crystal  symmetry  case  method  remark  result
C1 Si1  F-43m  compression ∥ [111], all other σ_ij = 0  PBEsol  -  compressive load per unit instantaneous area at 0.8% axial shortening 4.31 GPa; compressive load per unit instantaneous area at 2% axial shortening 11.0 GPa; compressive load per unit instantaneous area at 4% axial shortening 22.7 GPa; compressive load per unit instantaneous area at 6% axial shortening 34.8 GPa; compressive load per unit instantaneous area at 8% axial shortening 47.3 GPa; compressive load per unit instantaneous area at 10% axial shortening 59.9 GPa
Re  P63/mmc  Na diffusing by the vacancy mechanism, on the Re sublattice, in a pair with one Re vacancy  RPBE on r2SCAN geometries  the same calculation in r2SCAN missed its lab check on differences between solutes  activation energy of diffusion with equilibrium vacancies 4.18 eV; extrinsic diffusion activation energy (fixed vacancy concentration) 1.05 eV
a shorted capacitor of tetragonal (P4mm) KNbO3 (001) between Ni-ended NiAl(001) electrodes  -  16 cation planes thick, ending in NbO2 below and KO above, CsCl-type NiAl strained to fit the film, abrupt single-domain model, polarized toward the top interface  r2SCAN+rVV10  not checked against measurements  out-of-plane strain ε_zz in the middle of the film (vs. bulk at the same in-plane lattice constants) -0.1 %; average out-of-plane polar cation–anion displacement in the bulk 0.14 angstrom
a-SiO2 terminated by OH at an areal density of 4.1 nm⁻²  -  band of the O-H stretch of hydrogen-bonded OH bonded to Hf and Si (one mode per cell) at the reacting site before the step O-H* + O-Hf(OH)3* → (O)2Hf(OH)2* + H2O (earlier: HfCl4 binds at O-H and loses Cl as HCl, then H2O replaces the grafted group's Cl with OH, releasing HCl (three times)), supercell cross-section 1.5 nm²  r2SCAN+rVV10  such values missed their lab check in r2SCAN+rVV10; one small patch, and a learned potential made the glass  harmonic frequency 3493 cm-1; ω_harm (D in place of H) 2544 cm-1
zircon-type HfSiO4  -  substitutional F impurity at the O site next to a substitutional Y impurity at the Hf site (F_O–Y_Hf), charge +1, spin 1/2, about Cs symmetry, nucleus: O with 1 Si at 1.60 Å and 2 Hf at 2.14 to 2.30 Å, 2.66 Å from the atom with the most spin, mean of 2 alike  r2SCAN on HSE06 geometries  the sign means little, as η is near 1  ¹⁷O quadrupolar coupling constant C_Q -2.07 MHz
Si(111), with one OH on each top Si atom  -  reaction O-H* + InMe3 → O-InMe2* + CH4 (first ligand exchange), slab area 1.15 nm² per cell  transition-state theory on HSE06-D3(BJ)//r2SCAN+rVV10  r2SCAN+rVV10 missed its lab check on barriers  log10 k for the surface reaction of the adsorbed reactant (k in s⁻¹, 300 °C) 7.4; log10 k for the surface reaction of the adsorbed reactant (k in s⁻¹, 400 °C) 8.1
Ga2O3 (amorphous)  -  O atom (bonded to 3 Ga; 2.74 Å from the defect) at an O vacancy with one H 2.9 Å away (charge -1; as H on metal; the missing O was bonded to 3 Ga; the metals nearest to the vacant site are Ga at 1.3 Å, Ga at 1.6 Å, Ga at 2.6 Å, Ga at 3.5 Å and Ga at 3.5 Å)  r²SCAN  such values missed their lab check; a learned potential made the glass; metals trap two of the electrons  ¹⁷O quadrupole coupling C_Q (eQV_zz/h) 6.44 MHz; η (EFG) 0.25
Ni3Si (nickel silicide)  Pm-3m  substitutional Os impurity at the Ni site (Os_Ni)  r²SCAN  -  QTAIM atomic charge q(Os) -0.86 e; atomic magnetic moment of osmium 0.06 μ_B; relaxation volume 5.8 Å³; shortest Os-Si interatomic distance 2.48 angstrom; shortest Os-Ni interatomic distance 2.52 angstrom
a-InGaZnO (In:Ga:Zn = 5:1:3)  -  In atom (bonded to 5 O at 2.07 to 2.29 Å) (the higher in coupling of 2 such), non-defective cell, melt-quench realization 6  HSE06 on r2SCAN geometries  such values missed their lab check, which had only other elements; a learned potential made the glass  ¹¹⁵In quadrupolar coupling constant C_Q 208 MHz
amorphous SiOCN with 11 at.% H (Si40O40N18C10H14 model)  -  reaction Si-C + HCl → Si-Cl + H-C of one molecule with one Si-C bond, one 2.03 Å Si–C bond chosen for a low transition state, attacked Si bonded to 1 O, 1 N and 2 C, leaving C bonded to 4 Si at 99°, 115° and 116° to the bond  rev-vdW-DF2 on r2SCAN+rVV10 geometries  barely checked against measurements; the glass is a bond-switching model; probably about 0.2 eV too low, to judge by coupled cluster on molecules; the highest of 2 saddles  transition-state energy relative to the gas-phase molecule and pristine glass 0.87 eV; ΔE‡ relative to the molecule's lowest minimum beside the bond 1.42 eV
aqueous-phase Ge–H bond breaking induced by NH2O⁻ in the Ge(SiH3)3–H cluster representing SiGe  -  3 additional explicit H₂O, etchant at 1 mol L⁻¹, associative reaction path  PBE0-D3(BJ)/SMD//B3LYP-D4  this method missed its lab check  G(reactant complex) − G(separated reactants) at 25 °C 31.8 kJ mol⁻¹; ΔG_TS1 relative to the sum of the isolated reactants (Ge–O bond making, T = 25 °C) 90.9 kJ mol⁻¹; G_rel of the intermediate (adduct, 25 °C, separated reactants as reference) 83.6 kJ mol⁻¹; ΔG(separated reactants → TS2) for Ge–H bond cleavage with transfer of H at 25 °C 126.3 kJ mol⁻¹; Gibbs free energy of the product complex relative to the separated reactants at 25 °C 54.6 kJ mol⁻¹
indium gallium oxide (amorphous, 2 In per 1 Ga)  -  Ga atom (bonded to 5 O at 1.85 to 2.03 Å), non-defective cell, melt-quench realization 6  HSE06 on r2SCAN geometries  such values missed their lab check; a learned potential made the glass  ⁷¹Ga C_Q 10.3 MHz
individual magnesium adatom on the surface of monolayer 1T-PtSe2  -  prior to any reaction with the substrate  rev-vdW-DF2  the same calculation in r2SCAN+rVV10 missed its lab check  energy required to remove the adatom from the surface to vacuum as a free atom 0.81 eV
clean Rh(111)  -  ordered monolayer of the carboxylic acid C7HF5O2 (R-COOH → RCOO* + ½ H2, R = pentafluorophenyl)  rev-vdW-DF2  this kind of calculation missed its lab check  grafting density giving the lowest per-molecule energy (of 2.68, 3.22 and 4.02) 4.02 molecules/nm²
decomposition of *(CH3)2NNH2 to *N(CH3)2 and *NH2 on CH3-modified Ru(0001) (CH3 coverage 5.9 nm⁻²)  -  cell cross-section 1.02 nm^2  harmonic transition-state theory on rev-vdW-DF2  this method missed its lab check on clean surfaces' barriers; any barrier to entering the layer is left out; may be too fast, as any rise to the separated fragments isn't counted  log10 of the reactive sticking coefficient at 300 °C, neglecting site blocking by the layer -1.7
indium zinc oxide (amorphous, 1 In per 5 Zn)  -  Zn atom (bonded to 4 O; 2.85 Å from the defect) at an O vacancy (charge 0; the missing O was bonded to 2 In and 2 Zn; nearest metals Zn at 1.7 Å, In at 1.9 Å, In at 2.3 Å, Zn at 2.3 Å and Zn at 2.9 Å)  r²SCAN  not checked against measurements; a learned potential made the glass; it may ionize in a larger cell; with the core hole its sign may differ  initial-state zinc 1s core-electron binding energy minus its mean value in the film without defects 0.13 eV; defect-induced initial-state shift in the Zn 1s binding energy of the same atom 0.20 eV
bare (110) surface of InP  -  band of the Hf-Cl stretch of Cl bonded to Hf (one mode per cell) at the reacting site after the step HfCl4 → HfCl3* + Cl*, supercell cross-section 1.5 nm²  r2SCAN+rVV10  noisy force constants; the product may have lower forms  harmonic frequency 409 cm-1
aqueous-phase scission of the Si-N linkage of the cluster Si(NH2)3-N(SiH3)2 (model for Si3N4) by H2O2, keeping the O-O bond of H2O2 unbroken  -  3 additional explicit H₂O, etchant at 1 mol L⁻¹, associative reaction path  r2SCAN-D4/SMD//B3LYP-D4  this method missed its lab check; probably overstates the barrier, as another protonated group would leave first; rough, as its top isn't a saddle; ωB97M-V's Si-N barriers are far below those from measured etch rates  Gibbs free energy barrier at 25 °C (largest rise from the reactants or any preceding minimum, including off-path minima) 76.0 kJ mol⁻¹; common logarithm of the transition-state theory (TST) rate per bond per second in 1 molar etchant at 25 °C -0.5
uncovered InAs(110) surface  -  reaction Si2Cl6 → SiCl3* + SiCl3* (dissociative adsorption; SiCl3 = trichlorosilyl), periodic surface cell, 1.57 nm²  r2SCAN+rVV10  -  zero-point energy correction to the adsorption energy before reaction 0.00 eV; ZPE correction to the reaction energy, separated reactants → product 0.00 eV
polar Pca2₁ HfO2 containing Sc on 12.5% of cation sites together with compensating O-site vacancies on 3.12% of O sites  -  (001) epitaxial film, biaxial strain of 0%, alloy modelled by one Hf28Sc4O62 SQS, spatially uniform switching via a tetragonal structure  r2SCAN+rVV10  not checked against measurements; the tetragonal structure is distorted  switching barrier E_b 59.0 meV per formula unit; energy of the polarization-reversed state with respect to the starting state, for a fixed dopant arrangement 24.1 meV per formula unit; P_s along c (ΔP/2) 43.0 μC cm⁻²
ZnO, layered hexagonal, buckling suppressed by constraint, Co dopant on 16.7% of cation sites  -  0 GPa, Zn40Co8O48 quasirandom supercell, single configuration  r2SCAN+rVV10  -  Bader charge of Zn (average) 1.31 e; Bader charge of Co (average) 1.30 e; Bader charge of O (average) -1.31 e
aqueous cleavage of the Si-O bond of Si(C(CH3)3)(CH3)2-OSiH3 (a cluster model of a silylated oxide or low-k film) by F⁻  -  3 additional explicit waters, etchant concentration 1 mol/L, direct mechanism with no adduct formation, alternative to the lowest-energy path located  LC-ωPBE-D3(BJ)/SMD//B3LYP-D4  this method missed its lab check  maximum Gibbs energy rise from the reactants or any minimum to a later transition state at 25 °C 123.6 kJ mol⁻¹
reaction Ru(Me-amd)2(CO)* → Ru(Me-amd)(CO)* + Me-amd* on Al/Ru-terminated RuAl(110)  -  Me-amd: N,N'-dimethylacetamidinate  harmonic transition-state theory on rev-vdW-DF2  this method missed its lab check on barriers  log10 of the rate constant of the forward reaction in s⁻¹ at 200 °C 8.0; log10 of the rate constant of the forward reaction in s⁻¹ at 300 °C 9.1; log10 of the rate constant of the forward reaction in s⁻¹ at 400 °C 9.9; log10(k_rev/s⁻¹) at 300 °C, per site at unit coverages 5.6
RhSi  Pnma  Be on Si's site, rich limits set by the pure elements or spontaneous vacancies, ignoring other compounds  r²SCAN  not checked against measurements  defect formation energy of dissolved Be, Rh-rich chemical potentials, bulk Be reference -0.53 eV; defect formation energy of dissolved Be, Si-rich chemical potentials, bulk Be reference 1.16 eV